With r²SCAN, we obtain for CaAg2TiF8 (space group P2/m, no. 10) a per-atom electron population of the occupied Ag(4d) states of 9.9, a barycentre of the filled part of the Ag 4d band referenced to the valence band edge E_v of -0.97 eV, a per-atom electron population of the occupied Ti(3d) states of 1.7, a barycentre of the filled part of the Ti 3d band referenced to the valence band edge E_v of -6.00 eV, a per-atom electron population of the occupied F(2p) states of 5.6 and a barycentre of the filled part of the F 2p band referenced to the valence band edge E_v of -4.47 eV.
With r²SCAN, we obtain for BaAu11In (space group C2/m, no. 12) a per-atom electron population of the occupied Ba(5p) states of 6.0, a DOS-weighted average of E − E_F over occupied Ba 5p states of -13.51 eV, a per-atom electron population of the occupied Au(5d) states of 9.8, a DOS-weighted average of E − E_F over occupied Au 5d states of -4.31 eV, a per-atom electron population of the occupied In(5s) states of 1.3 and a DOS-weighted average of E − E_F over occupied In 5s states of -6.57 eV.
Calculations on Sr2InRuO6 (space group C2/m) with r²SCAN yield a per-atom electron population of the occupied In(5s) states of 0.5, a barycentre of the filled part of the In 5s band referenced to the valence band edge E_v of -6.26 eV, a per-atom electron population of the occupied In(5p) states of 0.7, a barycentre of the filled part of the In 5p band referenced to the valence band edge E_v of -4.13 eV, a per-atom electron population of the occupied Ru(4d) states of 5.5 and a barycentre of the filled part of the Ru 4d band referenced to the valence band edge E_v of -4.18 eV.
With r2SCAN+rVV10, we obtain for Cs2HgSn3Br8 (space group R3m) a per-atom electron population of the occupied Sn(5p) states of 1.4, a per-atom electron population of the occupied Br(4p) states of 5.5 and a barycentre of the filled part of the Br 4p band referenced to the valence band edge E_v of -2.21 eV.